| Compound | Symmetry | System | Functional | Remark | Result | experiment |
|---|---|---|---|---|---|---|
| BaSrNb2O6 | Fm-3m, cubic | - | r²SCAN | - | volume 13.5 Å³/atom | - |
| Zn2Hg4Se5Te | P3m1, trigonal | - | r²SCAN | without LO-TO splitting | highest zone-center phonon frequency 217 cm-1 | - |
| Ca2NiN2 | I4/mmm, tetragonal | - | GGA-PBEsol | doubtful: it relaxed to a cell whose proportions differ from the given one's by over 8% | largest spin moment on one atom 0.941 μB | - |
| BaSrCa2Zn2Te6 | Amm2, orthorhombic | - | r²SCAN+D3(BJ) | - | mean electronic relative permittivity 6.558; long-wavelength refractive index (mean over directions) 2.561 | - |
| BaZn3In | I4mm, tetragonal | - | HSE | - | density of states within about 0.2 eV of the Fermi level 0.486 states/eV per atom | - |
| Rb2ZrCl2Br4 | C2/m, monoclinic | - | GGA-PBEsol | - | volume 31.6 Å³/atom | - |
| Ti6In2O | P4/mmm, tetragonal | - | HSE | - | density of states within about 0.2 eV of the Fermi level 0.749 states/eV per atom | - |
| CaMg3H4N4 | P2, monoclinic | - | HSE | - | formation energy -0.62 eV/atom | - |
| YZr5Al4 | P4/mmm, tetragonal | - | HSE | - | volume 20.7 Å³/atom | - |
| Al2B3N5 | I-4m2, tetragonal | under 2 GPa | r²SCAN+D4 | without LO-TO splitting | highest zone-center phonon frequency 1150 cm-1 | - |
| ZrCu2Ga | P4/mmm, tetragonal | - | GGA-PBEsol | - | bulk modulus 130 GPa | - |
| Sb6S3Se2Te4 | Cm, monoclinic | under 1.5 GPa | r²SCAN+D3(BJ) | without LO-TO splitting | highest zone-center phonon frequency 252 cm-1 | - |
| NaIn2Cl3 | C2/m | - | HSE | - | calculated band gap 2.11 eV | - |
| GaAlN2 | P-4m2 | +1.6% biaxial strain in the (001) plane | PBEsol on HSE06 bands + spin-orbit coupling | - | electron mobility at 300 K (mean over directions) 1242 cm²/(V s); electron mobility at 300 K (in the strained plane, on average) 1239 cm²/(V s); electron mobility at 300 K (normal to the strained plane) 1248 cm²/(V s); hole mobility at 300 K (normal to the strained plane) 51.32 cm²/(V s) | Al0.5Ga0.5N (alloy, P63mc): electron mobility = 74 cm²/(V s) (film, 4.4e+18 carriers per cm³, n-type, Si-In co-doped); Al0.5Ga0.5N (alloy, wurtzite, P63mc): hole mobility = 2.7 cm²/(V s) (film, 2.2e+17 carriers per cm³, p-type, Mg-doped, on AlN/sapphire template) |
| Ru4Al3In9 | P1, triclinic | - | GGA-PBEsol | - | bulk modulus 100 GPa | - |
| BaS2 (barium disulfide) | I4/mcm, tetragonal | +1% (001) biaxial strain | GGA-PBEsol | - | energy relative to the unstrained cell 1.411 meV/atom; mean in-plane stress, positive in tension 0.897 GPa | - |
| Mn3HgS2Te2 | P3m1, trigonal | - | optB88-vdW | not the ground state | calculated band gap 0.00 eV | - |
| Cu2ZnBr4 | P-42m | - | HSE | - | volume 26.4 Å³/atom | - |
| MnFeGa | I4mm | - | r²SCAN | doubtful | volume 13.3 Å³/atom | - |
| InGa5Sb6 | R3, rhombohedral | -1% (0001) biaxial strain | evGW@r²SCAN | - | calculated smallest direct gap 0.738 eV | - |
| CaIn2SnO6 | R3, rhombohedral | under 12 GPa | HLE16 | - | calculated band gap 3.21 eV | - |
| CsZnI3 | Cmc21, orthorhombic | under 1.5 GPa | r²SCAN+D3(BJ)-ATM | - | mean electronic relative permittivity 3.805; long-wavelength refractive index (mean over directions) 1.951 | - |
| In8SnPb | C2/m, monoclinic | - | r²SCAN | - | volume 27.0 Å³/atom | - |
| LaRu2GeSi | I4mm, tetragonal | lattice parameters set to LaCo2GeSi values | PBEsol+DMFT | - | largest lasting moment of a d shell in the paramagnet 0.099 μB; largest instantaneous moment of a d shell 1.459 μB; mass enhancement of the quasiparticles 1.119 | - |